Computed values

When cinnabar-type HgSe in P3121 (+1.5% biaxial strain in the (10-10) plane) is calculated with HSE06@PBE, the theoretical lowest direct bandgap is 1.144 eV. In the lab, unstrained HgSe (F-43m) shows a band gap of 0.0 eV (zero-gap material).
We ran r2SCAN+D3(BJ) on CdAl2O4 in Fd-3m (lattice parameters set to ZnAl2O4 values) (remark: doubtful) and found that its mh* (harmonic average over directions) is 0.791 mₑ.